r2SCAN meta-GGA predicts that La3Y2Ir2 in #12 has an abs. cross section per particle volume (small sphere in water, 400–700 nm) of 19 μm²/μm³ and an abs. cross section per particle volume (small sphere in water, 700–1350 nm) of 5.4 μm²/μm³. r2SCAN meta-GGA gives La2Al3Ge in #25 an abs. cross section per particle volume (small sphere in water, 400–700 nm) of 15 μm²/μm³ and an abs. cross section per particle volume (small sphere in water, 700–1350 nm) of 4.0 μm²/μm³. r2SCAN meta-GGA gives Ni2TiIn in #123 an abs. cross section per particle volume (small sphere in water, 400–700 nm) of 10 μm²/μm³ and an abs. cross section per particle volume (small sphere in water, 700–1350 nm) of 5.7 μm²/μm³. r2SCAN meta-GGA gives SrIrZn3 in #129 an abs. cross section per particle volume (small sphere in water, 400–700 nm) of 20 μm²/μm³ and an abs. cross section per particle volume (small sphere in water, 700–1350 nm) of 5.9 μm²/μm³. r2SCAN meta-GGA predicts that MgPdAl in #62 has an abs. cross section per particle volume (small sphere in water, 400–700 nm) of 24 μm²/μm³ and an abs. cross section per particle volume (small sphere in water, 700–1350 nm) of 3.5 μm²/μm³. r2SCAN meta-GGA gives Mg5Nb3N8 in R-3m an abs. cross section per particle volume (small sphere in water, 400–700 nm) of 6.1 μm²/μm³ and an abs. cross section per particle volume (small sphere in water, 700–1350 nm) of 8.4 μm²/μm³. r2SCAN meta-GGA predicts that YZr2Ag in #99 has an abs. cross section per particle volume (small sphere in water, 400–700 nm) of 18 μm²/μm³ and an abs. cross section per particle volume (small sphere in water, 700–1350 nm) of 4.0 μm²/μm³. r2SCAN meta-GGA gives Y2Au4Zn3 in #64 an abs. cross section per particle volume (small sphere in water, 400–700 nm) of 22 μm²/μm³ and an abs. cross section per particle volume (small sphere in water, 700–1350 nm) of 4.2 μm²/μm³. r2SCAN meta-GGA gives Nb4GaGe in #124 an abs. cross section per particle volume (small sphere in water, 400–700 nm) of 12 μm²/μm³ and an abs. cross section per particle volume (small sphere in water, 700–1350 nm) of 4.4 μm²/μm³. r2SCAN meta-GGA predicts that BaPdCuAl5 in #44 has an abs. cross section per particle volume (small sphere in water, 400–700 nm) of 13 μm²/μm³ and an abs. cross section per particle volume (small sphere in water, 700–1350 nm) of 5.6 μm²/μm³. r2SCAN meta-GGA predicts that SrMgPt4 in #216 has an abs. cross section per particle volume (small sphere in water, 400–700 nm) of 20 μm²/μm³ and an abs. cross section per particle volume (small sphere in water, 700–1350 nm) of 4.9 μm²/μm³. r2SCAN meta-GGA gives CaNi4Ga2 in #136 an abs. cross section per particle volume (small sphere in water, 400–700 nm) of 20 μm²/μm³ and an abs. cross section per particle volume (small sphere in water, 700–1350 nm) of 4.6 μm²/μm³.